DFT results

aqueous [Ag(C2H4NO2)(H2O)3], distorted seesaw, singlet, ligand bound by 1 amine N; ligand, in any protonation state: glycinate | ωB97M-V/SMD//B3LYP-D4 with no outer waters | Ag–ligand Wiberg bond order (amine N donor) 0.27 | lowest Ag–OH2 Wiberg bond index 0.04 | WBI_max(Ag–OH₂) 0.15